Computed values

We ran HSE06 on the (100) face of Y-Co compound Y$_{3}$Co (space group Pnma) (slab thickness = 6.9 Å) and found that its DOS within ~0.2 eV of E$_{F}$ is 0.599 states/eV per atom.